compound & symmetry & theory & result \\
\hline
Ca4(CN2)N2 & Pnma & DFT (r2SCAN) & mean on site force constant (Ca) 127 N/m; mean on site force constant (C) 828 N/m; mean on site force constant (N) 291 N/m \\
BI3 & P63/m & r2SCAN+rVV10 & mean on site force constant (B) 216 N/m; mean on site force constant (I) 95 N/m \\
Zn(BF4)2 & C2/c & r2SCAN+rVV10 & mean on site force constant (Zn) 175 N/m; mean on site force constant (B) 590 N/m; mean on site force constant (F) 235 N/m \\
K2SiAs2 & Ibam & r2SCAN+rVV10 & mean on site force constant (K) 29 N/m; mean on site force constant (Si) 198 N/m; mean on site force constant (As) 120 N/m \\
ZnSr2O3 & C2/c & DFT (r2SCAN) & mean on site force constant (Sr) 119 N/m; mean on site force constant (Zn) 200 N/m; mean on site force constant (O) 135 N/m \\
Cr3CoMg2S8 & R-3m & DFT (r2SCAN) & mean on site force constant (Mg) 116 N/m; mean on site force constant (Co) 210 N/m; mean on site force constant (Cr) 199 N/m; mean on site force constant (S) 153 N/m \\
La2CoCrO6 & R-3 & r2SCAN+U & mean on site force constant (La) 181 N/m; mean on site force constant (Co) 411 N/m; mean on site force constant (Cr) 356 N/m; mean on site force constant (O) 182 N/m \\
TiCaN2 & Pmmn & DFT (r2SCAN) & mean on site force constant (Ca) 93 N/m; mean on site force constant (Ti) 427 N/m; mean on site force constant (N) 224 N/m \\
ordered Zr0.125Ti0.875N & Fm-3m & DFT (r2SCAN) & mean on site force constant (Zr) 324 N/m; mean on site force constant (Ti) 179 N/m; mean on site force constant (N) 229 N/m \\
thulium orthochromite & Pnma & r2SCAN+U & mean on site force constant (Tm) 239 N/m; mean on site force constant (Cr) 387 N/m; mean on site force constant (O) 219 N/m \\
cotunnite-type barium hydride & - & DFT (r2SCAN) & mean on site force constant (Ba) 83 N/m; mean on site force constant (H) 31 N/m \\
Sn2CaSrO6 & Pmn21 & DFT (r2SCAN) & mean on site force constant (Sr) 136 N/m; mean on site force constant (Ca) 110 N/m; mean on site force constant (Sn) 424 N/m; mean on site force constant (O) 187 N/m \\
GaVMn2 & Fm-3m & DFT (r2SCAN) & mean on site force constant (Mn) 121 N/m; mean on site force constant (V) 131 N/m; mean on site force constant (Ga) 131 N/m \\
DyMoO4Cl & C2/m & DFT (r2SCAN) & mean on site force constant (Dy) 188 N/m; mean on site force constant (Mo) 972 N/m; mean on site force constant (O) 263 N/m; mean on site force constant (Cl) 70 N/m \\
NaRb2P & P63/mmc & r2SCAN+rVV10 & mean on site force constant (Rb) 30 N/m; mean on site force constant (Na) 28 N/m; mean on site force constant (P) 45 N/m \\
CaB2C2 & I4/mcm & DFT (r2SCAN) & mean on site force constant (Ca) 113 N/m; mean on site force constant (B) 410 N/m; mean on site force constant (C) 425 N/m \\